HSE06 ΔSCF predicts that a Si atom (bonded to 1 O at 1.68 Å and 3 Si at 2.30 to 2.33 Å; 3.9 Å from the defect's centre; 1.1 Å into the Si from the interface) at a Si vacancy (charge -1; spin moment 1 μB; 1.0 Å into the Si from the interface) in a stack of SiO<sub>2</sub> on (110)-oriented Si (remark: atoms' shifts narrowly missed their lab check; one small model of the interface; the mean of any spin-split line; the frozen core made Si's shifts 12% too large in test molecules) has a core-level Si 2p binding-energy shift (relative to the same atom without the defect) of -0.53 eV.